Calculated properties

compound, symmetry, case, method, remark, result, expt.
monoclinic BiPTe₂S, P2/m, -, PET-MAD-S 1.6+D3(BJ) (machine-learned potential), -, Voigt–Reuss–Hill shear modulus 17.91 GPa; VRH Young's modulus 45.45 GPa; Poisson's ratio (Voigt–Reuss–Hill average) 0.269, -
zinc-blende indium nitride, -, "biaxially strained by +1.6% in the (001) plane, cell otherwise fixed", HSE, -, calculated minimum direct band gap 0.384 eV, "unstrained InN (zincblende, F-43m): band gap 0.61 eV (direct)"
monoclinic AlGa₃S₄, C2, -, EV93, -, directionally averaged hole effective mass (harmonic mean) 0.759 mₑ, -
GaAl2As2P, Cm, -, PET-OMat-S (machine-learned potential), -, Voigt–Reuss–Hill shear modulus 41.69 GPa; VRH Young's modulus 104.2 GPa; Poisson's ratio (Voigt–Reuss–Hill average) 0.249; empirical-model Hv 6.296 GPa; aggregate compressional wave velocity VP 5.793 km s⁻¹; vt (polycrystal) 3.347 km s⁻¹, -
orthorhombic Cs₄Br₃I, Cmmm, -, PET-MAD-S 1.6 (machine-learned potential), -, lowest optical phonon frequency at Γ (imaginary shown as negative) 21.30 cm-1, -
SrGaAlS4, P4/nbm, -, GGA-PBEsol, -, cell volume per atom 22.9 Å3/atom, -
orthorhombic Sn₅GeC₄, Imm2, -, AM05, -, cell volume per atom 18.0 Å3/atom, -
trigonal Co₂Zn₂Ge, P-3m1, -, LAK, "doubtful: the average over energy may be far from the value at the Fermi level itself, and can even change the other way", "near-Fermi-level density of states (DOS, window half-width ≈ 0.2 eV) 0.555 states/eV per atom", -
MgZn2PBr3, Pm, -, r²SCAN, -, ΔHf -1.05 eV per atom, -
trigonal Au₂In₂Sb, P-3m1, -, HSE, without LO-TO splitting, highest-frequency Γ mode without LO–TO splitting 133 cm-1, -
MoNiRu, P-6m2, -, LDA, -, cell volume per atom 13.0 Å3/atom, -
Ta2ZrSi6, C222, -, GGA-PBEsol, -, lowest optical phonon frequency at Γ (imaginary shown as negative) 97.85 cm-1; dimensionless electron–phonon coupling λel-ph 0.246; conduction-electron mean free path at 300 K 17.33 nm, -
monoclinic MgAg₂Al₂, C2/m, at 3 GPa, GGA-PBEsol, -, "near-Fermi-level density of states (DOS, window half-width ≈ 0.2 eV) 0.250 states/eV per atom", -
HfMoSn2S8, C2/m, -, r²SCAN, -, shortest center-to-vertex distance in the Hf coordination polyhedron 2.549 Å; maximum first-shell Hf–neighbour separation r_max 2.555 Å, -
monoclinic Hg₂As₃Br, C2/c, -, r²SCAN, without LO-TO splitting, highest-frequency Γ mode without LO–TO splitting 261 cm-1, -
MgCdZn3O5, R3m, -, GGA-PBEsol, doubtful, mean κ_lat (T = 300 K) 13.59 W/mK; κph ∥ c at 300 K 5.500 W/mK, -